{"compound": "interstitial O near the amorphous Al2O3/β-Ga2O3(-201) interface", "system": "in amorphous Al2O3, 3.1 Å away from interface 1, relaxed coordination 2 × Al + 1 × O in charge state +2 and 3 × Al in charge state -2", "method": "HISS", "remark": "one site in one model; its depth differs with its charge; the same calculation in HSE06 missed its lab check", "transition level above valence band of β-Ga2O3 (+2/+1) [eV]": 1.58, "transition level above valence band of β-Ga2O3 (+1/0) [eV]": 2.78}
{"compound": "an O vacancy near the interface of amorphous SiO2 on β-Ga2O3(010)", "system": "3.1 Å into the amorphous SiO2 from interface 1, at a site bonded to 2 Si", "method": "TASK", "remark": "one site in one model; a metastable level in HSE06; a nearby site is lower; a lower state of another sort isn't counted; the same calculation in HSE06 missed its lab check", "transition level above valence band of β-Ga2O3 (+2/+1) [eV]": 1.96, "transition level above valence band of β-Ga2O3 (+1/0) [eV]": 0.57}